First-principles data

When the reaction Ga-O + HCl → Ga-Cl + H-O of one molecule with one Ga-O bond in a-Ga2O3 (at one 2.01 Å bond picked as typical, with the attacked Ga bonded to 6 O, and the leaving O to 3 Ga at angles of 107° and 131° to the bond, in the product) is calculated with r2SCAN+rVV10 (remark: a learned potential made the glass; other bonds change too; the molecule falls apart with no barrier), the Bader atomic charge Q of the attacked gallium centre is 1.94 e, the Bader charge of the leaving oxygen is -1.28 e, the net atomic charge of the molecule's Cl from Bader analysis is -0.62 e and the Bader charge on the transferred H atom is 0.61 e.